DFT results

Q: What does DFT-PBEsol give for RbAgGe2 (P4/mmm, no. 123) (remark: doubtful)?
A: The mean electronic relative permittivity is 5.588 and the long-wavelength refractive index (mean over directions) is 2.364.

Task: estimate the DFT-PBEsol result for SnPtO4 (Fdd2) (remark: doubtful).
Answer: mean electronic relative permittivity 7.726 and long-wavelength refractive index (mean over directions) 2.780

Task: estimate the DFT-PBEsol result for LiICl2 (P63/mmc) (remark: doubtful).
Answer: mean electronic relative permittivity 4.078 and long-wavelength refractive index (mean over directions) 2.019

Q: What does DFT-PBEsol give for CaAlSbO (P63mc) (remark: doubtful)?
A: The mean electronic relative permittivity is 8.139, the mean lattice thermal conductivity at 300 K is 3.033 W/(m K), the lattice thermal conductivity across the c axis at 300 K is 3.088 W/(m K), the lattice thermal conductivity along the c axis at 300 K is 2.921 W/(m K), the mean lattice thermal conductivity at 300 K with a single isotope of each element is 3.041 W/(m K) and the long-wavelength refractive index (mean over directions) is 2.853.